a free-standing (011) film of 8 cation layers cut from polar orthorhombic (Pca21) HfO2 (polar axis c, with 1 × (O replaced by N on the positive face and H⁺ added on the negative face) per 37 Å² cell) was studied in r2SCAN+rVV10 (remark: not checked against measurements; sensitive to the arrangement of H; the k-mesh can miss a band edge), where its electron affinity from the bulk CBM at the positive polar surface equals 1.45 eV and its electron affinity of the P− face measured from the bulk E_C equals 1.16 eV.

Within HSE06 on r2SCAN+rVV10 geometries, a slab model of the antipolar orthorhombic Pbca ZrO2 (100) surface (free-standing, 6 cation layers) (indexing cell: 10.1 × 5.3 × 5.1 Å, surface substitution: O → 2 F, count on each face: 2 per 27 Å² cell) (remark: not checked against measurements; the k-mesh can miss a band edge) is found to have a χ (bulk CBM, two-surface average) of 3.37 eV.

a nonpolar o-phase (Pbcn) Hf0.5Zr0.5O2 (100) film with 6 layers of metal ions and vacuum on both sides (Miller indices referred to a 4.9 × 5.7 × 5.2 Å cell, alternating Hf and Zr planes, under -1.5% biaxial strain, clean surfaces) was studied in HSE06 on r2SCAN+rVV10 geometries (remark: not checked against measurements; it may have no barrier to the lower form; only metastable; the k-mesh can miss a band edge), where its depth of the bulk conduction band minimum below the higher of the two surface vacuum levels equals 2.73 eV and its electron affinity measured from the bulk E_C to the lower of the two surface vacuum levels equals 2.25 eV.